At the AM05 level, substitutional Ca on the Pd site in CdI2-type palladium ditelluride (substitution level 1/9) (remark: doubtful: it includes the strain energy of another functional's geometry) shows a ΔE$_{sub}$ of 0.44 eV.
At the r²SCAN level, CaPdCuZn (R3m) shows an atomic volume of 19.5 Å³ per atom.
At the PET-OMAD-S (machine-learned potential) level, monoclinic Pb$_5$SSe$_3$Te (No. 8) shows a lowest Γ-point phonon frequency excluding acoustic modes (imaginary reported as negative) of 31.08 cm^-1.
At the HSE06 level, the neutral O vacancy (1-fold site) in orthorhombic ferrous sulfate (No. 62) (pure-element reservoirs, 48-atom supercell) (remark: doubtful: it includes the strain energy of another functional's geometry) shows an E$_{form}$ of 2.98 eV.